Computed values

## non-crystalline InGaZnO4, Ga atom (with a share of the trapped electrons; neighbours O at 1.96, 2.05 and 2.11 Å; nearest metal Zn at 2.54 Å; 3.35 Å from the defect) at an O vacancy (charge 0; the missing O was bonded to 2 Ga and 1 Zn; nearest metals Ga at 1.1 Å, Zn at 2.1 Å, Ga at 2.8 Å, Ga at 3.0 Å and Ga at 3.2 Å)
r2SCAN results
remark: such values missed their lab check; a learned potential made the glass
⁷¹Ga QCC (C_Q): -31.0 MHz
EFG asymmetry parameter η: 0.53

## interstitial O near the interface of amorphous Al2O3 on amorphous InGa3Zn2O8, 2.9 Å into the amorphous Al2O3 from interface 2, bonded to 2 O at charge +2, bonded to 3 Al at charge -2
r2SCAN results
remark: one site in one model; one charge is only metastable; the glass itself may hold the carrier; the same calculation in HSE06 missed its lab check
ε(+2/+1) − E_VBM, a-InGa3Zn2O8: -0.40 eV

## gas-phase dissociative ionization e⁻ + MoO(Me-amd)2 → Mo(Me-amd)2 + O⁺ + 2 e⁻, Me-amd: N,N'-dimethylacetamidinato
PBE0-D3(BJ)//ωB97X-D3(BJ) results
remark: not checked against measurements
Eth (thermochemical, 0 K): 20.56 eV

## gas-phase reaction SnCl3Br → SnCl3 + Br
a collision-limit estimate on PBE0-D3(BJ) results
remark: not checked against measurements
common logarithm of an upper bound on the high-pressure-limit rate constant in s⁻¹ at 200 °C: -15.0
common logarithm of an upper bound on the high-pressure-limit rate constant in s⁻¹ at 300 °C: -9.4
common logarithm of an upper bound on the high-pressure-limit rate constant in s⁻¹ at 400 °C: -5.5

## WSi2 [I4/mmm], Na on the Si site
PBEsol on r²SCAN geometries results
remark: not checked against measurements; may not be converged with the cell's size
dissolution energy of Na with elemental bulk Na and Si as reference states: 3.60 eV

## germanium segregated at the Cu(111)∥Ru(0001) coincidence interface, substituting on the most open Cu site, one solute atom per 0.72 nm², matched at 13:12 surface cells, rotated by 16.1°, Ru strained by -2.7% and -2.7%
r2SCAN results
remark: not checked against measurements; an idealized interface, with no sites tried inside the Ru
E_seg relative to a substitutional site in bulk Cu (negative if bound): -0.34 eV

## conversion of adsorbed C2H5 and adsorbed oxygen into adsorbed C2H4 and adsorbed OH on Mo(110)
harmonic transition-state theory on r²SCAN+rVV10//rev-vdW-DF2 results
remark: the same calculation in rev-vdW-DF2 missed its lab check on barriers
common logarithm of the rate constant of the forward reaction in s⁻¹ per site, at 200 °C and unit coverages: 0.4
common logarithm of the rate constant of the forward reaction in s⁻¹ per site, at 300 °C and unit coverages: 2.6
common logarithm of the rate constant of the forward reaction in s⁻¹ per site, at 400 °C and unit coverages: 4.2
log10 of the backward rate constant in site⁻¹ s⁻¹ at 300 °C and unit coverages: 7.4

## gas-phase dissociative ionization e⁻ + CrO2H(OiPr) → CrO2H⁺ (rearranged) + OiPr + 2 e⁻
PBE0-D3(BJ)//ωB97X-D3(BJ) results
remark: not checked against measurements; the double hybrid and the other functionals disagree
Eth (thermochemical, 0 K): 10.62 eV

## beta-Si3N4, B on the N site, substitutional on Wyckoff letter c (multiplicity 2), silicon coordination number 3, mean neighbour distance 1.73 Å
HSE06 results
nearest-neighbour B–N distance, charge state +2: 1.58 Å
B displacement from the ideal lattice site, charge state +2: 0.86 Å
nearest-neighbour B–N distance, charge state +1: 1.67 Å
B displacement from the ideal lattice site, charge state +1: 0.76 Å
nearest-neighbour B–Si distance, charge state -1: 1.85 Å
B displacement from the ideal lattice site, charge state -1: 0.01 Å

## gaseous GaMe3(OH2), name: aquatrimethylgallium
CCSD(T)//ωB97X-D3(BJ) results
remark: not checked against measurements; the ion is at best metastable
anion vertical detachment energy (anion consists of loosely bound fragments): 1.11 eV

## the gas-phase dissociative electron attachment e⁻ + MoCl5(NH2) → MoCl5 + NH2⁻
ωB97M-V//ωB97X-D3(BJ) results
remark: not checked against measurements
Eth (thermochemical, 0 K): 0.56 eV

## Tc + Pd system (two neutral atoms in free space), lowest electronic state found, classical scattering, repulsive part of the potential, vs. center-of-mass energy
scalar-relativistic MP2 results
remark: not checked against measurements; less sure, as one determinant describes the pair poorly; far from CCSD(T), as second order isn't enough
transport cross section at 100 eV: 4.56 Å²
transport cross section at 300 eV: 3.05 Å²
transport cross section at 1000 eV: 1.80 Å²
transport cross section at 3000 eV: 0.982 Å²

## a-SiOCN containing 11 at.% H (Si40O40N18C10H14 cell), reaction Si-C + H2O → Si-OH + H-C of one molecule with one Si-C bond, at one 1.88 Å bond picked as typical, with the attacked Si bonded to 2 O, 1 N and 1 C, and the leaving C to 4 Si at angles of 105°, 111° and 122° to the bond, in the product
r²SCAN+rVV10 results
remark: the glass is a bond-switching model; other bonds change too
net atomic charge on the attacked Si (Bader): 3.20 e
partial charge (Bader) on the leaving C: -2.12 e
q_Bader(O of the molecule): -1.47 e
atoms-in-molecules (AIM) net charge of the transferred hydrogen: 0.05 e

## 4H-SiC, complex of the O interstitial and B on the C site, 4H polytype, charge 0, spin 1/2, on the hexagonal site of C, about Cs symmetry, nucleus: Si with 1 O at 1.85 Å, 3 C at 1.86 to 1.91 Å and 1 B at 2.09 Å, 2.09 Å from the atom with the most spin
HSE06 results
remark: this charge is never the stable one; the isotropic part lacks core polarization
²⁹Si principal hyperfine coupling constant (smallest in magnitude): -35.9 MHz
median-magnitude eigenvalue of A(²⁹Si): -40.0 MHz
largest-magnitude principal component of A(²⁹Si): -92.4 MHz

## Mg at the Σ5 (210)[001] symmetric tilt grain boundary in fcc Cu, 1.17 solute atoms per nm²
r2SCAN results
remark: this method missed its lab check
most negative segregation energy among the sites, from the most stable site in bulk Cu (negative = attractive): -0.58 eV

## the gas-phase dissociative ionization e⁻ + ReCl5 → ReCl4 + Cl⁺ + 2 e⁻
B2GP-PLYP-D3(BJ)//ωB97X-D3(BJ) results
remark: not checked against measurements
Eth (thermochemical, 0 K): 15.68 eV